DFT-r2SCAN gives tristrontium tungstate in P21/c, #14 a formation enthalpy of -2.99 eV per atom.
DFT-r2SCAN gives LiGaAl2O5 in Ima2, #46 an electronic part of the relative permittivity (ε_el) of 3.02, a lowest zone-center optical phonon frequency of 82 cm-1 and a highest Γ-point phonon frequency including LO–TO splitting of 977 cm-1.
r²SCAN, with independent particles gives Nb8V2Tc4O7 in P4/mmm, #123 an extinction coefficient k of the film at 365 nm of 3.07 and a refractive index n of the film at 365 nm of 2.86.
r²SCAN+U predicts that double perovskite Ba2NiMoO6 in Fm-3m, #225 has a bulk modulus K of 144 GPa.
DFT-r2SCAN predicts that SrWSiN4 in P63, #173 has a calculated electronic band gap of 3.17 eV.
DFT-r2SCAN predicts that Al7BN8 in P3m1, #156 has an electronic part of the relative permittivity (ε_el) of 4.33, a lowest zone-center optical phonon frequency of 228 cm-1 and a highest Γ-point phonon frequency including LO–TO splitting of 961 cm-1.
HSE06 with spin-orbit coupling where it matters, at 300 K predicts that ZnInNS in R3m (carriers: electrons) has an electron density-of-states effective mass (HSE06) of 0.15 mₑ.
r²SCAN+U gives BiCoTeO6 in P-31c, #163 a G of 76 GPa and a Young's modulus E of 198 GPa.
DFT-HSE06 predicts that Li3TaTe4 in P-43m, #215 (temperature: 300) has a component of the lattice thermal conductivity tensor along c at 300 K (DFT-HSE06, BTE) of 1.15 W m⁻¹ K⁻¹.
derived from perturbation theory for the dielectric response (r²SCAN) predicts that Ag2Sn2Te3 in R-3m, #166 has a maximum principal refractive index n_max of 5.49 and a mean Born effective charge Z* of tin of 5.82 e.
r²SCAN+U predicts that Bi3Ni2Sb3O14 in C2, #5 has a G of 66.4 GPa and a Young's modulus E of 170 GPa.
DFT-PBEsol predicts that a (100)-oriented surface of LiNi2Be in Fm-3m, #225 (spin polarisation off) has a surface energy per unit area of 1.99 J/m².